| Formula | System | Functional | Remark | Result |
|---|---|---|---|---|
| RP-type layered perovskite Sr4Ti3O10 | (001) film clamped to the lattice of LaNiO3, space group Cmce | r²SCAN+rVV10 | not checked against measurements; the Ruddlesden-Popper cell can't hold tilts that may lower it | energy cost of straining the stress-free cell 219.8 meV per formula unit; ½(σ11 + σ22) in the film plane (positive when tensile) -7.4 GPa; imposed biaxial strain (positive values are tensile) -2.25 % |
| NaTaO3 perovskite | (110) film at -2% biaxial strain, space group Pnma | DFT (LDA) | not checked against measurements | energy cost of straining the stress-free cell 29.9 meV per formula unit; ½(σ11 + σ22) in the film plane (positive when tensile) -4.9 GPa |